Computed values

| compound | symmetry | case | functional | remark | result |
|---|---|---|---|---|---|
| HfSSe | P3m1 | +2% [11$\bar{2}$0] uniaxial strain, lateral dimensions fixed | PBE+D3(BJ) | - | energy relative to the unstrained cell 3.090 meV/atom; uniaxial stress, positive in tension 2.503 GPa |
| AlPN2 | - | sheet | DFT-LDA | - | mean electron mass 0.31 m_e |
| Hf$_2$TiS$_3$Se$_3$ | - | 2D sheet | GGA-PBEsol | - | electron affinity 5.53 eV |
| In6GaP5As2 | I4mm | +0.8% biaxial strain in the (001) plane | GGA-PBEsol | doubtful: the average over energy may be far from the value at the Fermi level itself, and can even change the other way | density of states within about 0.4 eV of the Fermi level 0.456 states/eV per atom |